{"formula": "non-crystalline In-Zn oxide of metal composition In:Zn = 5:1", "case": "Zn atom (bonded to 4 O; 2.60 Å from the defect) at an O vacancy (charge 0; the missing O was bonded to 1 In and 2 Zn; nearest metals In at 1.7 Å, Zn at 1.7 Å, Zn at 2.6 Å, In at 3.5 Å and In at 3.6 Å)", "xc": "r2SCAN", "remark": "such values missed their lab check; a learned potential made the glass", "quadrupole coupling C_Q of ⁶⁷Zn [MHz]": -26.0, "field-gradient asymmetry η": 0.82}
{"formula": "bare Cu(111) slab", "case": "reaction [Cl]* + Ru(EtCp)2 → EtCp* + [Cl]Ru(EtCp) (Ru(EtCp)2 = bis(ethylcyclopentadienyl)ruthenium) at a full inhibitor layer of trichloro(propyl)silane (bound by Si(nPr)Cl3 → SiC3H7Cl2* + Cl*; 2.0 per nm²), less one molecule per cell,, 1.48 nm² slab cell, gas phase at 10 Pa", "xc": "transition-state theory on r2SCAN+rVV10", "remark": "not checked against measurements; a lower path may exist; from a constrained structure, not a true saddle; the products lie above the transition state; with estimated vibrations", "log10 of the prefactor of the reaction from the adsorbed state in s⁻¹ (250 °C)": 13.9, "log10 of the rate constant of the reaction from the adsorbed state in s⁻¹ (250 °C)": -10.7}
{"formula": "aqueous conversion of [MoO2(C3H4O3)(OH)(H2O)]⁻ (distorted octahedral, singlet, ligand bound by 1 alcohol O and 1 carboxyl O) to [MoO2(C3H4O3)(OH)]⁻ (trigonal bipyramidal, singlet, ligand bound by 1 alcohol O and 1 carboxyl O)", "case": "balanced by liquid water; ligand, in any protonation state: L-lactate", "xc": "PBE0-D3(BJ)/SMD//B3LYP-D4 with no outer waters", "remark": "not checked against measurements", "standard Gibbs energy change at 25 °C [kJ/mol]": -6.8}
{"formula": "the gas-phase dissociative electron attachment e⁻ + GeMe3F → GeMe3 + F⁻", "xc": "r2SCAN-D4//ωB97X-D3(BJ)", "remark": "not checked against measurements", "thermochemical threshold energy at 0 K [eV]": 2.41}
{"formula": "the reaction SiH2Cl2* → SiH2Cl* + Cl* on Ni(111)", "xc": "harmonic transition-state theory on r2SCAN+rVV10//rev-vdW-DF2", "remark": "the same calculation in rev-vdW-DF2 missed its lab check on barriers; it probably has a faster way to split; only an estimate, as no saddle converged; a reactant or product has no intact minimum", "log10 of the backward rate constant in s⁻¹ (300 °C, per site at unit coverages)": -7.9}
{"formula": "multilayer MoS₂ (layers: 5, stacking: AbA BcB AbA CaC AbA)", "case": "registry given bottom first, anions in caps", "xc": "HSE06 on r2SCAN+rVV10 geometries", "remark": "not checked against measurements", "mean electrostatic potential at layer 2's atoms minus layer 1's (from the bottom) [mV]": -42.2, "mean electrostatic potential at layer 3's atoms minus layer 2's (from the bottom) [mV]": 50.8, "mean electrostatic potential at layer 4's atoms minus layer 3's (from the bottom) [mV]": 50.7, "mean electrostatic potential at layer 5's atoms minus layer 4's (from the bottom) [mV]": -56.2}
{"formula": "bare monoclinic ZrO2(-111)", "case": "surface O atom (bonded to 2 Zr, and to Hf of the adsorbate; 0.1 Å above the adsorbate-free surface's top heavy atom) beside intact adsorbed Hf(NEtMe)4, coverage 0.75 per nm²", "xc": "HSE06 ΔSCF on r2SCAN+rVV10 geometries", "remark": "its lab check passed, but had no case like this", "core-level O 1s binding energy (from the vacuum level of the adsorbate-free surface, calibrated to one measured line) [eV]": 534.56, "core-level O 1s binding-energy shift (relative to the substrate's own line) [eV]": -0.62}
{"formula": "Al-adatom (2 × 2) structure of the clean AlN(0001) surface", "case": "neutral Ga atom on Al's site, lateral cell size 1.00 nm²", "xc": "RPBE//r2SCAN+rVV10", "remark": "r2SCAN+rVV10 missed its lab check", "segregation energy from the fifth atomic layer to an adatom's place (negative if favourable) [eV]": -2.45, "segregation energy from the fifth atomic layer to the top atomic layer (a site that bears an adatom) (negative if favourable) [eV]": -0.83, "segregation energy from the fifth atomic layer to the top atomic layer (a threefold site) (negative if favourable) [eV]": -0.4, "segregation energy from the fifth atomic layer to the third atomic layer (negative if favourable) [eV]": -0.03}
{"formula": "the gas-phase reaction HfCp2Cl2 + SiH(NH2)3 → HfHCp2Cl + SiCl(NH2)3", "case": "second reactant: a molecular model of a hydride on nitride; surface modeled: silicon nitride", "xc": "r2SCAN-D4//ωB97X-D3(BJ)", "remark": "not checked against measurements", "activation enthalpy at 298 K (from separated reactants, singlet path) [kJ/mol]": 80.4}
{"formula": "amorphous Si₃N₄ film surface with NH₂ and NH site densities of 4.3 and 4.3 nm⁻², respectively", "case": "reaction N-H* + ZrCp(NMe2)3 → N-Zr(NMe2)3* + CpH (ZrCp(NMe2)3 = (cyclopentadienyl)tris(dimethylamido)zirconium), slab cell with a surface area of 1.16 nm²", "xc": "optB88-vdW//r2SCAN+rVV10", "remark": "not checked against measurements; includes a surface proton's move; its edge-sharing tetrahedra may be unusually reactive; one patch of a glass that a learned potential made; the slab has a lower form", "reaction energy (from the separated reactants to the adsorbed products) [eV]": -0.96, "reaction energy (from the separated reactants to the separated products) [eV]": -0.33, "desorption energy of the gaseous product [eV]": 0.64}
{"formula": "perovskite polymorph of LaGaO₃", "case": "space group Pnma, zero stress, pseudocubic axes with a ≤ b ≤ c", "xc": "PBEsol on r2SCAN+rVV10 geometries", "remark": "not checked against measurements", "mean Born effective charge of O along a [e]": -2.50, "mean Born effective charge of O along b [e]": -2.58, "mean Born effective charge of O along c [e]": -2.58}
{"formula": "gas-phase dissociation SnH2(vinyl)⁻ → SnH2⁻ + C2H3", "xc": "ωB97M-V//ωB97X-D3(BJ)", "remark": "not checked against measurements", "dissociation energy at 0 K [eV]": 2.80}
{"formula": "CH3CNCH3 adsorbed on Ru(10-11)", "xc": "optB88-vdW//rev-vdW-DF2", "remark": "the same calculation in rev-vdW-DF2 missed its lab check", "formation energy (against CH4(g), NH3(g) and H2(g)) [eV]": 1.21}
{"formula": "the gas-phase reaction Se(vinyl)Cl → SeCl + vinyl", "xc": "r2SCAN-D4//PBE0-D3(BJ)", "remark": "not checked against measurements", "bond dissociation enthalpy at 298 K [kJ/mol]": 284.8}
{"formula": "wurtzite AlN co-doped with Ca (16.7% of cation sites) and Zr (16.7% of cation sites)", "case": "(0001) film, in-plane biaxial strain -3%, a single quasi-random Al₃₂Ca₈Zr₈N₄₈ configuration", "xc": "r2SCAN+rVV10", "mean Bader charge of Al [e]": 2.49, "mean Bader charge of Ca [e]": 1.42, "mean Bader charge of Zr [e]": 2.25, "mean Bader charge of N [e]": -2.27}
{"formula": "bare Mo(110)", "case": "MoCl5 adsorbed on a full inhibitor layer of diethyl disulfide (bound by Et2S2 → 2 C2H5S*; 2.6 per nm²), less one molecule per cell,, 1.54 nm² cell", "xc": "optB88-vdW//r2SCAN+rVV10", "remark": "not checked against measurements; the inhibitors move aside, over an unknown barrier", "molecular adsorption energy (negative if bound) [eV]": -6.11}
{"formula": "a-InGaZnO₄ (cooling rate 3 K/ps)", "case": "In atom (bonded to 6 O; 3.82 Å from the defect) at an O vacancy holding two H (charge 0; as two H on metals; the missing O was bonded to 1 In, 1 Ga and 1 Zn; nearest metals Zn at 2.1 Å, In at 2.1 Å, Zn at 2.7 Å, Ga at 3.0 Å and Ga at 3.1 Å)", "xc": "LAK on r2SCAN geometries", "remark": "such values missed their lab check, which had only other elements; a learned potential made the glass; the sign means little, as η is near 1", "quadrupole coupling C_Q of ¹¹⁵In [MHz]": 178}
{"formula": "an adatom of W on free-standing monolayer 2H-MoSe2", "xc": "dielectric-dependent range-separated hybrid r2SCAN", "remark": "the same atoms are lower as another defect; such values missed their lab check", "transition level above valence band (+2/+1) [eV]": -0.01, "transition level below conduction band (+2/+1) [eV]": 2.44, "transition level relative to the vacuum level (+2/+1) [eV]": -5.99, "transition level above valence band (+1/0) [eV]": 0.88, "transition level below conduction band (+1/0) [eV]": 1.56, "transition level relative to the vacuum level (+1/0) [eV]": -5.11}
{"formula": "orthorhombic ScSi (scandium silicide)", "sg": "Cmcm", "case": "(110) slab, outer planes as cut: Sc/Si/Si/Sc at depths of 0.0/1.0/1.6/2.7 Å, axes: 4.0 × 9.9 × 3.7 Å", "xc": "rev-vdW-DF2", "remark": "not checked against measurements", "surface energy [J/m2]": 2.0}
{"formula": "low quartz (SiO₂)", "case": "defect pair of F in an interstitial position and H in an interstitial position, charge -1, spin 1/2, about C1 symmetry, nucleus: O with 2 Si at 1.60 to 1.62 Å, 2.57 Å from the atom with the most spin, the higher in isotropic coupling's size of 2 such", "xc": "HSE06", "remark": "this charge is never the stable one", "isotropic ¹⁷O hyperfine coupling a [MHz]": -6.08, "axial ¹⁷O hyperfine coupling b (A∥ = a + 2b) [MHz]": -2.51, "quadrupole coupling eQVzz/h of ¹⁷O [MHz]": -5.25, "field-gradient asymmetry η": 0.11, "net spin on the atom (in its Voronoi cell) [electrons]": 0.013, "net s spin on the atom (in its PAW sphere) [electrons]": 0.001}
{"formula": "cyclic adsorbate cyclo[CCHCH(O)CHCHCH] on an Ir(211) slab", "xc": "rev-vdW-DF2", "net Bader charge on the adsorbate [e]": -0.64, "work function change on adsorption (one adsorbate per 1.09 nm²) [eV]": -0.56, "highest harmonic wavenumber of the adsorbate [cm-1]": 3051}
{"formula": "H-terminated GaN(0001)", "case": "reaction In(CH3)3(g) + H* → In(CH3)2* + CH4(g) (exchange with a surface group; the molecule's C atom bonds to the surface group's H atom, and the rest of the molecule stays on the surface) at a surface Ga atom, H-covered to 0.75 monolayer, 1.05 nm² periodic surface cell", "xc": "r2SCAN+rVV10", "remark": "other bonds change too", "C-H distance at the transition state (a bond that the reaction forms) [Å]": 1.37, "In-C distance at the transition state (a bond that the reaction breaks) [Å]": 2.42, "Ga-H distance at the transition state (a bond that the reaction breaks) [Å]": 2.01, "lower bound on the transition state's imaginary frequency [cm-1]": 1082}
{"formula": "gas-phase protolysis Pt(CH3)2(cod) + HCOOH → Pt(HCOO)(CH3)(cod) + CH4", "case": "cod: 1,5-cyclooctadiene", "xc": "PW6B95-D3(BJ)//ωB97X-D3(BJ)", "remark": "the same calculation in ωB97M-V missed its lab check on transition metals' reaction enthalpies", "reaction enthalpy at 298 K [kJ/mol]": -70.9}
{"formula": "the reaction Ir(CH2CHCH2)(CO)* → Ir(CH2CHCH2)* + CO* on Si-terminated IrSi(011) (axes b < a < c)", "xc": "optB88-vdW//rev-vdW-DF2", "remark": "this method puts whole depositions too far uphill", "reaction energy (each species adsorbed separately) [eV]": 0.25}
{"formula": "gaseous WOCl4(OH2)⁺", "case": "doublet, cation of: aquatetrachlorooxotungsten", "xc": "ωB97X-D3(BJ)", "Hirshfeld spin population on the lone O on the central W": 0.00, "lowest Hirshfeld spin population on one Cl atom": 0.00, "highest Hirshfeld spin population on one Cl atom": 0.52, "Hirshfeld spin population on the aqua ligand": 0.0}
{"formula": "gas-phase reaction Hf(MeCp)2(CH3)2 + Si(NH2)4 → Hf(NHSi(NH2)3)(MeCp)2(CH3) + CH4", "case": "second reactant: a molecular model of an amino group; surface modeled: silicon nitride", "xc": "PBE0-D3(BJ)//ωB97X-D3(BJ)", "remark": "not checked against measurements", "activation enthalpy at 298 K (from separated reactants, singlet path) [kJ/mol]": 52.4}
{"formula": "ZnEt2 adsorbed on a free monolayer of WSe2", "case": "non-dissociative adsorption, θ = 0.66 nm⁻²", "xc": "rev-vdW-DF2//r2SCAN+rVV10", "remark": "not checked against measurements", "adsorption energy (negative if bound) [eV]": -0.45}
{"formula": "dissociative electron capture by gaseous BH₂I to give BHI⁻ and atomic hydrogen", "xc": "CCSD(T)//ωB97X-D3(BJ)", "remark": "not checked against measurements", "thermochemical threshold energy at 0 K [eV]": 3.18}
{"formula": "O-vacancy defect near the interface of an amorphous HfO₂ film on amorphous InGaZn₄O₇", "case": "layer: amorphous InGaZn₄O₇, distance from interface 2: 4.0 Å, bonded atoms: 1 Ga + 2 Zn, Fermi level: VBM of a-InGaZn₄O₇, reference: O₂ molecules", "xc": "HISS", "remark": "one site in one model; not checked against measurements", "formation energy (charge +1) [eV]": 0.99, "formation energy (charge 0) [eV]": 3.74}
{"formula": "C-type Y₂O₃", "case": "O vacancy defect, charge +2, atom: O with 4 Y at 2.17 to 2.50 Å, 2.9 Å from the defect", "xc": "PBEsol ΔSCF on r2SCAN geometries", "remark": "such values missed their lab check", "core-level O 1s binding-energy shift (relative to the perfect crystal) [eV]": 0.70}
{"formula": "gas-phase dissociative electron attachment e⁻ + YH(OMe)2 → Y(OMe)2 + H⁻", "xc": "ωB97M-V//ωB97X-D3(BJ)", "remark": "not checked against measurements", "thermochemical threshold energy at 0 K [eV]": 2.27}
{"formula": "gaseous ZrH(NHMe)3", "case": "name: hydridotris(methylamido)zirconium", "xc": "ωB97M-V//ωB97X-D3(BJ)", "remark": "not checked against measurements; the ion is at best metastable", "adiabatic electron affinity [eV]": -0.29, "anion vertical detachment energy [eV]": 0.21}